First-principles data

Q: What does r²SCAN give for a (100)-oriented surface of AlGaS4Zn [#82]?
A: The VBM depth below vacuum is 6.5 eV.

Q: What does r²SCAN give for a (111)-oriented surface of Th6Mn23-type Co23Hf6?
A: The surface energy per unit area is 2.6 J/m^2.

Task: estimate the r²SCAN+rVV10 result for LiRb2Sb [#63].
Answer: shear modulus 7 GPa and modulus of elasticity 19 GPa

Q: What does r²SCAN give for a (100)-oriented surface of NbO4Ru [#109]?
A: The vacuum work function is 5.9 eV.

Task: estimate the r²SCAN result for AsFeTa [#62].
Answer: incompressibility 158 GPa

Task: estimate the vdW-DF-cx result for hexagonal GeSb4Te7.
Answer: crystallographic density Dx 6.53 g/cm3 and E_compound − E_competing phases -1 meV per atom
In experiments on it, the density is 6.503 g/cm³ (trigonal, calculated from lattice parameters).

Task: estimate the r²SCAN result for CaOY2 [#166].
Answer: volume per atom 25 Å^3/atom

Task: estimate the r²SCAN result for FeHfSb [#62].
Answer: shear modulus 56 GPa and modulus of elasticity 146 GPa

Task: estimate the r²SCAN result for Cd2CuGaTe4 [#82].
Answer: E_f -0.4 eV/atom

Task: estimate the r²SCAN result for La2O2Si [#139].
Answer: volume per atom 22 Å^3/atom

Q: What does HSE06+D3 give for BeCu2GeTe4 [#82]?
A: The HSE06 bulk modulus is 63 GPa, the shear modulus (HSE06) is 32 GPa, the HSE06 Young's modulus is 82 GPa, the Debye-averaged speed of sound is 2.548 km/s and the minimum single-crystal shear modulus G_min is 20.3 GPa.

Q: What does HSE06 give for BaNi4O8 [#166]?
A: The maximum on-site magnetic moment is 1.70 μ_B, the saturation magnetic polarisation Js is 0.00 T and the magnetic energy difference ΔE = E_other − EFM (lowest-energy other order) is -3 meV per magnetic atom.

Q: What does AFQMC on cohesion (against r²SCAN) give for Al2CO [#166]?
A: The cohesive energy correction ΔE_coh from AFQMC is -0.03 eV/atom.

Q: What does r²SCAN+U give for MnO4Pr [#141]?
A: The incompressibility is 121 GPa.

Q: What does r²SCAN give for the (100) surface of LaPd2ZnAl [P4/nmm]?
A: The surface energy per unit area is 1.2 J/m^2.

Task: estimate the PBEsol+DMFT at 600 K, paramagnetic result for O15Sr3Ta5 [#127].
Answer: correlation-induced mass enhancement calculated with DMFT 1.07, DMFT Sommerfeld coefficient Cel/T per formula unit 8.4 mJ/(mol K²), DMFT instantaneous local magnetic moment 1.327 μ_B, DMFT local moment m_loc on long timescales 0.07 μ_B and DMFT spectral gap in the paramagnetic state 0.0 eV